Crystal; Symmetry; Method; Distance from potassium to the closest atom in its first coordination shell [angstrom]; Longest K bond length in the first coordination shell [angstrom]
monoclinic Br1 Cl1 H2 K4; No. 10; r2SCAN; 2.915; 3.201
monoclinic K2 O5 S2; No. 11; HSE06; 2.735; 3.025